*MoO$_2$Br$_2$ → *MoOBr$_2$ + *O on Mo(110) predosed with hydrogen to 5.3 atoms nm⁻² (periodic surface cell of 1.12 square nanometres) was studied in optB88-vdW//rev-vdW-DF2 (remark: the same calculation in rev-vdW-DF2 missed its lab check on clean surfaces' barriers; the barrier may be too high, as the path starts above the reactants' lowest state), where its energy of the transition state relative to the gas-phase reactant equals -4.66 eV and its energy of the transition state less that on the clean surface, both relative to the gas equals 0.36 eV.
Within optB88-vdW//rev-vdW-DF2, the reaction SiH(CH3)3* → Si(CH3)3* + H* on Ir(111) precovered with 11.6 F per nm² (1.03 nm² cell) (remark: the same calculation in rev-vdW-DF2 missed its lab check on clean surfaces' barriers; any barrier to entering the layer is left out) is found to have an energy of the transition state relative to the gas-phase reactant of -2.02 eV.
Within RPBE//rev-vdW-DF2, Al(CH$_3$)$_2$Cl* dissociation to Al(CH$_3$)Cl* and CH$_3$* on the Al-terminated θ-CuAl$_2$(001) surface at a precoverage of 6.8 CH$_3$ nm⁻² (periodic surface cell of 1.46 square nanometres) (remark: the surface itself rearranges; the layer rearranges into a higher form than its reference, and a lower one may exist) is found to have an energy of the transition state relative to the gas-phase reactant of 2.71 eV.
SiBr$_3$I* → SiBr$_3$* + I* on the Si-terminated tetragonal MoSi$_2$(112) surface was studied in r2SCAN+rVV10//rev-vdW-DF2 (remark: the same calculation in rev-vdW-DF2 missed its lab check), where its energy of the transition state relative to the gas-phase reactant equals -0.33 eV.
SiI$_4$* ⟶ SiI$_3$* + I* at the Si-terminated (011) facet of RhSi (MnP structure type, lattice constants b < a < c) was studied in RPBE//rev-vdW-DF2 (remark: it probably has a faster way to split; a reactant or product has no intact minimum), where its energy of the transition state relative to the gas-phase reactant equals 0.29 eV.
Within r2SCAN+rVV10//rev-vdW-DF2, SiBr$_3$CH$_3$* → SiBr$_2$CH$_3$* + Br* on the Si-terminated Mo$_3$Si(110) surface (remark: the same calculation in rev-vdW-DF2 missed its lab check; DFT didn't follow the whole path) is found to have an energy of the transition state relative to the gas-phase reactant of -0.42 eV.
Within rev-vdW-DF2, the reaction NH3* → NH2* + H* on Ru(0001) precovered with 1.3 dmbd per nm² (1.59 nm² cell, dmbd: 2,3-dimethylbutadiene) (remark: this method missed its lab check on clean surfaces' barriers; any barrier to entering the layer is left out) is found to have an energy of the transition state relative to the gas-phase reactant of 0.18 eV.
the reaction Si(CH3)3(N(CH3)2)* → Si(CH3)2(N(CH3)2)* + CH3* on W(110) was studied in RPBE//rev-vdW-DF2, where its energy of the transition state relative to the gas-phase reactant equals 1.35 eV.
Within RPBE//rev-vdW-DF2, the reaction SiI(CH3)3* → Si(CH3)3* + I* on Cu(111) is found to have an energy of the transition state relative to the gas-phase reactant of 1.26 eV.
the reaction SiBr3N(CH3)2* → N(CH3)2* + SiBr3* on Si-terminated tetragonal WSi2(112) was studied in RPBE//rev-vdW-DF2 (remark: the saddle is mainly another motion than the bond's breaking; further bonds break past the saddle), where its energy of the transition state relative to the gas-phase reactant equals 1.22 eV.
the loss of one Cl atom from adsorbed AlCl₂I to the Al/Ni-terminated NiAl(110) surface, leaving AlClI* and Cl* was studied in RPBE//rev-vdW-DF2, where its energy of the transition state relative to the gas-phase reactant equals -0.33 eV.
Within rev-vdW-DF2, the reaction CoCp2* → Co(cyclo[CCHCHCHCH])(Cp)* + H* on Al/Co-terminated CoAl(110) (remark: this method missed its lab check) is found to have an energy of the transition state relative to the gas-phase reactant of -1.28 eV.
the decomposition of surface-bound SiBr$_3$N(CH$_3$)$_2$ to surface-bound N(CH$_3$)$_2$ and SiBr$_3$ on silicon-terminated C54-TiSi$_2$(111) was studied in RPBE//rev-vdW-DF2 (remark: a lower path, on which other bonds change too, may exist; only an estimate, as no saddle converged; further bonds break past the saddle), where its energy of the transition state relative to the gas-phase reactant equals 1.65 eV.
PF$_3$* → PF$_2$* + F* on the Al-terminated RuAl(100) surface was studied in rev-vdW-DF2 (remark: this method missed its lab check; the saddle has no imaginary mode on a rigid slab), where its energy of the transition state relative to the gas-phase reactant equals -1.80 eV.
the reaction Ni(acac)2* → Ni(CH3C(O)CHC(CH2)O)(acac)* + H* on Si-terminated NiSi2(111) (acac: acetylacetonate) was studied in RPBE//rev-vdW-DF2 (remark: a lower path, on which other bonds change too, may exist; the barrier may be too low, as DFT didn't follow the whole path), where its energy of the transition state relative to the gas-phase reactant equals 1.94 eV.
SiBr$_2$Cl$_2$* → SiBrCl$_2$* + Br* on the Si-terminated NbSi$_2$(10$\bar{1}$2) surface was studied in RPBE//rev-vdW-DF2, where its energy of the transition state relative to the gas-phase reactant equals 0.83 eV.